Formula, System, Theory, Remark, Result
Br/Mo(110) at a coverage of 3.6 atoms/nm², "recoil ejection of MoBr from the surface, kick along the outward normal to the group MoBr as a whole with ligands that it shared with its neighbours, which has 10 Mo-Mo and 2 Br-Mo bonds to the surface and whose Mo lies 2.07 Å below the highest atom, 0.84 nm² cell at 0 K", DFT-r2SCAN, this method missed its lab check on differences between elements' cohesive energies, neutral MoBr removal energy at frozen geometry 8.35 eV
pristine Si(100) in the p(2×2) buckled-dimer reconstruction after an uptake of 6.8 HCl nm⁻², "recoil ejection of H from the surface, H bonded to 1 surface Si atom and 1.87 Å lower than the highest atom, initial velocity along the outward normal, 1.18 nm² supercell, T = 0 K", HSE06 on r2SCAN geometries, the same calculation in r2SCAN missed its lab check on differences between elements' cohesive energies, neutral H removal energy at frozen geometry 3.44 eV
(0001) surface of β-Si₃N₄ bearing 6.0 Cl and 6.0 NH per nm², "recoil ejection of SiCl from the surface, outward momentum normal to the surface imparted to the entire SiCl moiety, attached via 3 Si–N bonds with its Si lying 1.80 Å beneath the topmost atom, 1.50 nm² simulation cell, 0 K", HSE06 on r2SCAN geometries, not checked against measurements, neutral SiCl removal energy at frozen geometry 12.82 eV
F/Al(111) at a coverage of 10.9 atoms/nm², "recoil ejection of AlF from the surface, kick along the outward normal to the group AlF as a whole with ligands that it shared with its neighbours, which has 6 Al-Al and 1 F-Al bonds to the surface and whose Al lies 4.28 Å below the highest atom, 0.83 nm² cell at 0 K", RPBE on r2SCAN geometries, the same calculation in r2SCAN missed its lab check on differences between elements' cohesive energies, neutral AlF removal energy at frozen geometry 3.52 eV
α-cristobalite SiO₂(101) with Si–H at a density of 4.9 nm⁻², "recoil ejection of Si from the surface, Si recoil perpendicular to and away from the surface, site 2.36 Å below the outermost atom, 4 Si–O surface bonds, cell area 1.63 nm², 0 K", PBEsol on r2SCAN geometries, not checked against measurements, neutral Si removal energy at frozen geometry 21.80 eV
"initially bare amorphous HfO2, then modified (O replaced by 2 Cl: 7.5 per nm²)", "recoil ejection of HfCl3 from the surface, kick along the outward normal to the group HfCl3 as a whole, which has 3 Hf-Cl bonds to the surface and whose Hf lies 1.39 Å below the highest atom, 1.19 nm² cell at 0 K", r2SCAN+rVV10 on r2SCAN geometries, not checked against measurements; a learned potential made the glass, neutral HfCl₃ removal energy at frozen geometry 6.80 eV
"fluorinated rutile GeO2(110), with 5.6 terminal F and 5.6 bridging F per nm²", "recoil ejection of Ge from the surface, kick along the outward normal to Ge, 4 Ge-O and 2 Ge-F bonds to the surface, 1.96 Å below the highest atom, 1.07 nm² cell at 0 K", r2SCAN+rVV10 on r2SCAN geometries, not checked against measurements, neutral Ge removal energy at frozen geometry 16.43 eV
GaAs (110) bearing one OH on every topmost Ga atom and one H on every topmost As atom, "recoil ejection of OH from the surface, OH with 1 O-Ga bond to the surface given a translational kick straight out along the normal, its O starting 0.49 Å under the highest atom, in a 1.35 nm² cell at 0 K", r2SCAN+rVV10 on r2SCAN geometries, not checked against measurements, neutral OH removal energy at frozen geometry 4.30 eV
unterminated rutile SnO₂(110), "recoil ejection of O from the surface, kick 50° from the outward normal at a random open azimuth to the outermost O, which has 2 O-Sn bonds to the surface, 1.29 nm² cell at 0 K", HSE06 on r2SCAN geometries, not checked against measurements; not converged with the k-mesh, neutral O removal energy at frozen geometry 5.29 eV
"2×1 reconstructed Si₀.₅Ge₀.₅(100) surface, each dimer atom bearing one H, with F substituted for H at a density of 6.5 per square nanometre", "recoil ejection of Si from the surface, kick along the outward normal to the Si atom and not to its ligands, which has 3 Si-F and 1 Si-Ge bonds to the surface or its ligands and lies 0.98 Å below the highest atom, 1.22 nm² cell at 0 K", r2SCAN+rVV10 on r2SCAN geometries, not checked against measurements, neutral Si removal energy at frozen geometry 18.17 eV
"initially bare cubic TaN(100), then modified (N replaced by 3 Cl: 5.2 per nm²)", "recoil ejection of Cl from the surface, outermost Cl atom with 4 Cl-Ta bonds to the surface, recoil along the outward surface normal, 0.77 nm² cell, 0 K", PBEsol on r2SCAN geometries, not checked against measurements, neutral Cl removal energy at frozen geometry 4.92 eV
"rearranged form of amorphous InGaZnO4 with OH, then modified (added HF: 5.2 per nm²)", "recoil ejection of ZnF from the surface, kick along the outward normal to the group ZnF as a whole with ligands that it shared with its neighbours, which has 3 Zn-O, 1 Zn-F and 1 F-Zn bonds to the surface and whose Zn lies 3.80 Å below the highest atom, 1.16 nm² cell at 0 K", DFT-r2SCAN, not checked against measurements; a learned potential made the glass, neutral ZnF removal energy at frozen geometry 8.51 eV
bare bixbyite Y2O3(111), "recoil ejection of O from the surface, outermost O atom with 3 O-Y bonds to the surface, recoil along the outward surface normal, 1.94 nm² cell, 0 K", r2SCAN+rVV10 on r2SCAN geometries, not checked against measurements, neutral O removal energy at frozen geometry 9.62 eV
rearranged form of amorphous Al2O3 with F, "recoil ejection of AlF from the surface, kick along the outward normal to the group AlF as a whole with ligands that it shared with its neighbours, which has 4 Al-O, 1 Al-F and 1 F-Al bonds to the surface and whose Al lies 2.99 Å below the highest atom, 1.11 nm² cell at 0 K", r2SCAN+rVV10 on r2SCAN geometries, not checked against measurements; a learned potential made the glass, neutral AlF removal energy at frozen geometry 13.66 eV
"fluorinated bixbyite In2O3(111), with 10.1 F per nm²", "recoil ejection of F from the surface, F recoil perpendicular to and away from the surface, site 0.39 Å below the outermost atom, 2 F–In surface bonds, cell area 1.78 nm², 0 K", HSE06 on r2SCAN geometries, not checked against measurements, neutral F removal energy at frozen geometry 5.15 eV
"rearranged form of bare β-Ga2O3(010), then modified (O replaced by 2 F: 0.7 per nm²)", "recoil ejection of GaF from the surface, outward normal recoil on the GaF moiety as a whole, bridging ligands shared with neighbours included, surface coordination 3 Ga-O/1 F-Ga, Ga 0.53 Å down from the highest atom, 1.37 nm² surface cell, 0 K", PBEsol on r2SCAN geometries, not checked against measurements, neutral GaF removal energy at frozen geometry 9.21 eV
"initially bare MgO(100), with O replaced by 2 F at 2.8 per nm²", "recoil ejection of MgF from the surface, kick along the outward normal to the group MgF as a whole with ligands that it shared with its neighbours, which has 3 Mg-F and 1 F-Mg bonds to the surface and whose Mg is outermost, 1.41 nm² cell at 0 K", PBEsol on r2SCAN geometries, not checked against measurements, neutral MgF removal energy at frozen geometry 10.33 eV
F/Cu(111) at a coverage of 9.1 atoms/nm², "recoil ejection of F from the surface, outermost F atom with 3 F-Cu bonds to the surface, recoil along the outward surface normal, 0.66 nm² cell, 0 K", r2SCAN+rVV10 on r2SCAN geometries, the same calculation in r2SCAN missed its lab check on differences between elements' cohesive energies, neutral F removal energy at frozen geometry 3.86 eV
"initially bare TiN(100), with N replaced by O at 5.6 per nm²", "recoil ejection of Ti from the surface, kick along the outward normal to Ti, 3 Ti-N and 2 Ti-O bonds to the surface, 0.27 Å below the highest atom, 0.71 nm² cell at 0 K", r2SCAN+rVV10 on r2SCAN geometries, not checked against measurements; the free atom's calculated spin isn't the real one's, neutral Ti removal energy at frozen geometry 8.13 eV
initially clean asymmetric-dimer Ge(100)-p(2×2) with Cl added to a coverage of 4.7 × 10¹⁴ atoms/cm², "recoil ejection of Cl from the surface, Cl recoil perpendicular to and away from the surface, outermost site, 1 Cl–Ge surface bond, cell area 1.28 nm², 0 K", HSE06 on r2SCAN geometries, the same calculation in r2SCAN missed its lab check on differences between elements' cohesive energies, neutral Cl removal energy at frozen geometry 3.53 eV